one Hf adatom at the triangular-microfaceted B step of the Pt(111) surface by RPBE (remark: the same calculation in r2SCAN+rVV10 missed its lab check on barriers; a lower route may have been missed; the adatom is metastable, as it's lower once it enters or rearranges the surface; the program warned about an electronic state) → barrier for descending the step by a hop, from its upper edge 0.728 eV, barrier for descending the step by exchange, from its upper edge 0.060 eV, Ehrlich-Schwoebel barrier by exchange (descent saddle less terrace saddle) 0.274 eV
sublimation 1/2 La2(C5H4Me)4(OiPr)2(s) → LaC15H21O(g), molecular solid, P21/c, 2 f.u. per primitive cell, assumed isostructural with the yttrium analogue by r2SCAN-D4//rev-vdW-DF2 (remark: the same calculation in rev-vdW-DF2 missed its lab check on differences between like compounds) → static sublimation energy (no vibrations) 184.5 kJ/mol, sublimation enthalpy at 298 K (estimated as the static energy minus 2RT) 179.6 kJ/mol